First-principles data

low-density amorphous structure of InGaZnO4 at 4.75 grams per cubic centimetre, O atom (bonded to 3 In at 2.06 to 2.12 Å), quenched, defect-free, sample ID 3
functional: HSE06 on r²SCAN geometries
remark: such values missed their lab check; a learned potential made the glass
C_Q (e²qQ/h) of ¹⁷O: 4.25 MHz